* gas-phase dissociative ionization e⁻ + SiMe2Ph → SiMePh + CH3⁺ + 2 e⁻: CCSD(T)//ωB97X-D3(BJ) (remark: not checked against measurements) 0 K thermochemical limit for the reaction 12.41 eV
* amorphous indium zinc oxide with an atomic In:Zn ratio of 2:1, In atom (bonded to 4 O and 1 H; to 5 O without the defect; 1.91 Å from the defect) at interstitial H (charge -1; as H on metal; nearest metals In at 1.8 Å, In at 1.9 Å, In at 3.0 Å, In at 3.4 Å and Zn at 3.7 Å): LAK on r2SCAN geometries (remark: such values missed their lab check, which had only other elements; a learned potential made the glass; usually not the lowest form at this charge; includes a lasting rearrangement of the glass) QCC C_Q for In-115 98 MHz
* amorphous In-Ga oxide (In:Ga = 1:1), O atom (bonded to 2 In and 1 Ga; 1.26 Å from the defect) at interstitial H (charge +1; as a hydroxyl; nearest metals Ga at 2.4 Å, Ga at 2.5 Å, In at 2.6 Å, In at 2.6 Å and In at 2.7 Å): r2SCAN meta-GGA (remark: not checked against measurements; a learned potential made the glass; without the cell's charged background, about 0.2 eV higher per unit of positive charge; with the core hole its sign may differ) O 1s BE shift (initial state only) vs. mean O BE of the defect-free film 0.13 eV, initial-state oxygen 1s core-electron binding energy minus that of the same atom without the defect 0.59 eV
* amorphous InGaZnO_x (In/Ga/Zn molar ratio 1/4/1), O atom (bonded to 1 In, 1 Ga and 2 Zn; 3.69 Å from the defect) at interstitial H (charge -1; as H on metal; nearest metals Ga at 1.7 Å, Ga at 1.8 Å, Ga at 2.7 Å, Ga at 2.9 Å and Zn at 3.2 Å): r2SCAN meta-GGA (remark: such values missed their lab check; a learned potential made the glass; usually not the lowest form at this charge) C_Q (e²qQ/h) of ¹⁷O 3.04 MHz, electric field gradient asymmetry parameter 0.69
* hydroxylated anatase TiO2(001), with 4.7 terminal OH per nm², reaction O-Ti(OiPr)3* → O-Ti(OH)(OiPr)2* + MeCH=CH2 (alkene elimination; following O-H* + Ti(OiPr)4 → O-Ti(OiPr)3* + iPrOH; the grafted Ti is bonded to one O and one OH of the surface), 1.28 nm² cell: HSE06-D3(BJ)//r2SCAN+rVV10 (remark: not checked against measurements) ΔE to the non-interacting products (reaction energy) 1.25 eV, reaction energy to separated products at the most favorable site found 1.00 eV, ΔE$_{r}$ to the adsorbed product state, prior to desorption 0.61 eV, E$_{des}$ of the gaseous product 0.64 eV
* amorphous InGaZnO_x (In/Ga/Zn molar ratio 10/1/1), O atom (bonded to 2 In and 2 Zn; 3.53 Å from the defect) at an O vacancy with one H 2.1 Å away (charge -1; as H on metal; the missing O was bonded to 3 In and 1 Zn; the metals nearest to the vacant site are In at 1.6 Å, In at 1.8 Å, Zn at 2.4 Å, In at 2.8 Å and In at 3.5 Å): LAK on r2SCAN geometries (remark: such values missed their lab check; a learned potential made the glass; it may ionize in a larger cell; metals trap two of the electrons, and in HSE06 such forms are almost never as stable as charge +1) C_Q (e²qQ/h) of ¹⁷O 1.10 MHz
* the gas-phase oxidative addition Ru(C2H5)Cp(CO) + PH3 → RuH(C2H5)(PH2)Cp(CO): ωB97X-D3(BJ) internuclear distance R(P-H) of the ruptured bond in the reaction product 2.19 Å, MBO(P···H) for the cleaved bond in the product 0.12, length of the newly formed Ru–P bond in the product 2.39 Å, BO_Mayer(Ru–P) of the new bond in the product 0.90, length of the newly formed Ru–H bond in the product 1.57 Å, BO_Mayer(Ru–H) of the new bond in the product 0.72
* vapor-phase addition reaction between Nb((CH$_{3}$)$_{3}$CN)(N(CH$_{3}$)$_{2}$)3 and Si$_{2}$H$_{6}$ that yields Nb(SiH$_{3}$NC(CH$_{3}$)$_{3}$)(N(CH$_{3}$)$_{2}$)3(SiH$_{3}$): ωB97X-D3(BJ) internuclear distance R(Si–Si) of the broken bond in the product structure 4.22 Å, product Mayer bond order (MBO) for the broken Si–Si bond 0.00, length of the newly formed Nb–Si bond in the product 2.61 Å, BO_Mayer(Nb–Si) of the new bond in the product 0.97, length of the newly formed Si–N bond in the product 1.73 Å, BO_Mayer(Si–N) of the new bond in the product 0.98
* gaseous NCl2, name: nitrogen dichloride: binary-encounter-Bethe (BEB) theory on Hartree-Fock orbitals with an ωB97M-V threshold (remark: this method missed its lab check) maximum total ionisation cross section by electron impact 7.53 Å²
* Cu_i migration along the (11-22) twin boundary of WC-structure TaN: RPBE (remark: not checked against measurements) migration barrier along [1-100] 2.63 eV, migration barrier along [11-2-3] 0.45 eV
* amorphous indium gallium oxide with an atomic In:Ga ratio of 1:5, O vacancy with one H 2.1 Å away (charge 0; as H on metal; the missing O was bonded to 3 Ga; the metals nearest to the vacant site are Ga at 1.7 Å, Ga at 2.2 Å, Ga at 2.4 Å, Ga at 3.2 Å and Ga at 3.4 Å): r2SCAN meta-GGA (remark: not checked against measurements; a learned potential made the glass; this form is never the stable one in HSE06) RMS field spread σ$_{B}$ of the whole In, Ga and H EPR hyperfine pattern about its center of gravity 155.7 mT, rms EPR linewidth ΔB$_{rms}$ (whole pattern, In, Ga and H hyperfine structure, top-contributing nucleus left out) 5.4 mT, normalized participation ratio of the spin density (~180-atom cell) 0.018
* gaseous Zr(GeH3)Cl3, name: trichloro(germyl)zirconium: binary-encounter-Bethe (BEB) theory on G0W0 levels//ωB97X-D3(BJ) (remark: not checked against measurements) total cross section for ionization by electron impact at 10 eV 0.0682 Å², total cross section for ionization by electron impact at 12 eV 0.458 Å², total cross section for ionization by electron impact at 15 eV 3.25 Å², total cross section for ionization by electron impact at 20 eV 8.30 Å², total cross section for ionization by electron impact at 30 eV 14.5 Å², total cross section for ionization by electron impact at 50 eV 18.8 Å²